Simulation summary

compound & symmetry & functional & calculated energy gap [eV] & lab value \\
\hline
scheelite-type BaWO4 & I41/a, tetragonal & DD-RSH-CAM with spin-orbit coupling & 8.20 & - \\
Tl3CdBr2Cl3 & C2/m & DD-r2SCANH with spin-orbit coupling & 3.32 & - \\
HgCrO4 & Cmcm & r²SCAN & 1.75 & - \\
monoclinic LiSbO2 & C2/c, monoclinic & HSE06 & 3.58 & - \\
Ba6CdNi2W3O18 & P-3m1 & HSE06 & 4.46 & - \\
tetragonal Cu16CdBe7SnSi7Te32 & P-42m, tetragonal & HSEsol & 0.76 & - \\
monoclinic Sb2AsS2 & C2/m, monoclinic & HSE06 & 0.68 & - \\
EuCuSnGe24Si32P5 & P1 & HSE06 & 0.57 & - \\
rhombohedral Mg3Ni4ScTi8O24 & R-3, rhombohedral & r²SCAN & 0.00 & - \\
LiZnAsO4 & I-4 & HSE06 & 5.19 & - \\
Si2H2S3 & Pnma & HSE06+D3 & 4.36 & - \\
monoclinic Ni(VO)2(PO4)2 & P21/c, monoclinic & r2SCAN+U & 1.76 & - \\
Li3Fe6Ge4 & Immm & r²SCAN & 0.00 & - \\
orthorhombic GeNb2Mo2S8 & Imm2, orthorhombic & HSE06 & 0.43 & - \\
trigonal Ti3HCl5 & P31m, trigonal & rev-vdW-DF2 & 0.26 & - \\
In2SnS & I-42d & HSE06+D3 & 0.42 & - \\
monoclinic Cu2SiTe3 & Cc, monoclinic & HSE06 & 0.87 & - \\
ilmenite-type ZnGeO3 & R-3 & r2SCANh & 4.27 & - \\
Fe4Ni5P4 & I4/m & r²SCAN & 0.00 & - \\
tetragonal CsKLiCuTe2 & P-4m2, tetragonal & HSE06+D3 & 1.93 & - \\
Y15CuTi15MoO56 & C2 & HSE06 & 1.75 & - \\
tetragonal Ti2W2N3 & I4/mmm, tetragonal & r²SCAN & 0.00 & - \\
monoclinic Ru3IrTe8 & P2/m, monoclinic & r²SCAN & 0.00 & - \\
rhombohedral Bi2S3 & R-3m, rhombohedral & HSE06+D3 & 1.11 & Bi2S3 (Pnma): band gap 1.28 eV \\